gamma2-Al8Mn5 (R3m), (02-21) surface plane, top layer Mn, then 2 Al (out of 3 Al), Mn and 2 Al and, on the other side, top layer Al (out of 3 Al), then 2 Mn; r2SCAN; surface energy averaged over both terminations 1.53 J m-2; mean direction-averaged surface stress (tensile positive) 0.9 N/m
CdNi4Pr (F-43m), (3 1 1) surface plane, top layer Ni, then Pr and, on the other side, top layer Cd, then 3 Ni; r2SCAN; surface energy averaged over both terminations 1.57 J m-2; mean direction-averaged surface stress (tensile positive) 2.0 N/m
ordered ZnTe0.5S0.5 (Cm), (1 1 -3) surface plane, top layer Zn2TeS, then Zn2TeS; r2SCAN; surface energy averaged over both terminations 0.35 J m-2; mean direction-averaged surface stress (tensile positive) 0.3 N/m
ordered Sn0.25Ge0.75Te (R3m), (10-11) surface plane, top layer Ge, then Sn and, on the other side, top layer 2 Te, then 2 Ge; r2SCAN+rVV10; surface energy averaged over both terminations 0.36 J m-2; mean direction-averaged surface stress (tensile positive) 0.0 N/m
Co21Ge2B6 (Fm-3m), (1 1 1) surface plane, top layer 7 Co, then Co and, on the other side, top layer Co, then Ge; r2SCAN; surface energy averaged over both terminations 2.17 J m-2; mean direction-averaged surface stress (tensile positive) 2.2 N/m
ordered Mg0.5Cd0.5Te (Pm), (1 0 1) surface plane, top layer CdTe (out of MgCdTe2), then MgCdTe2 and, on the other side, top layer MgTe (out of MgCdTe2), then MgCdTe2; r2SCAN+rVV10; surface energy averaged over both terminations 0.36 J m-2; mean direction-averaged surface stress (tensile positive) 0.1 N/m
AlMnSi (I4mm), (0 0 1) surface plane, top layer Al, then Mn and, on the other side, top layer Si, then Mn; r2SCAN; surface energy averaged over both terminations 2.21 J m-2; mean direction-averaged surface stress (tensile positive) 2.8 N/m
naquite (FeSi), (1 1 0) surface plane, top layer Si, then FeSi; r2SCAN; surface energy averaged over both terminations 2.10 J m-2; mean direction-averaged surface stress (tensile positive) 1.9 N/m
PtRh3Y2 (R-3m), (10-11) surface plane, top layer a half-occupied layer of Y, then Rh and, on the other side, top layer a half-occupied layer of Y, then Rh2Pt; r2SCAN; surface energy averaged over both terminations 1.84 J m-2; mean direction-averaged surface stress (tensile positive) 1.9 N/m
Co3LuB2 (P6/mmm), (10-10) surface plane, top layer B, then 2 Co and, on the other side, top layer LuCo, then B; r2SCAN; surface energy averaged over both terminations 2.62 J m-2; mean direction-averaged surface stress (tensile positive) 0.4 N/m
Ni2UGe2 (I4/mmm), (0 0 1) surface plane, top layer Ge, then 2 Ni and, on the other side, top layer U, then Ge; r2SCAN; surface energy averaged over both terminations 1.58 J m-2; mean direction-averaged surface stress (tensile positive) 0.4 N/m
Ir2MnCr (P4/mmm), (0 0 1) surface plane, top layer CrMn, then 2 Ir and, on the other side, top layer 2 Ir, then CrMn; r2SCAN; surface energy averaged over both terminations 2.76 J m-2; mean direction-averaged surface stress (tensile positive) 1.2 N/m